First-principles data

aluminum substituted for nickel at the (111) twin boundary in MnP-structured NiSi, solute on the most highly compressed Ni site, 1.14 nm² of boundary per solute atom by r²SCAN (remark: not checked against measurements) → E_seg vs. substitutional solute in bulk NiSi (E_seg < 0: segregation favored) -0.09 eV
hydroxylated α-Al2O3(0001), with 15.3 bridging OH per nm², O atom (in a molecule with no bond to the surface; bonded to C; accepting 2 H bonds from O) of intact adsorbed tBuCOOH, coverage 0.73 per nm² by r2SCAN ΔSCF on r2SCAN+rVV10 geometries → O 1s core-level binding energy (CLBE, from the surface's pre-adsorption vacuum level, aligned to one measured peak) 536.38 eV, O 1s BE shift from the substrate signal 2.14 eV, O 1s CLS in the initial-state approximation, relative to the substrate peak 1.55 eV, final-state (screening) contribution to the O 1s binding energy shift from the substrate line 0.59 eV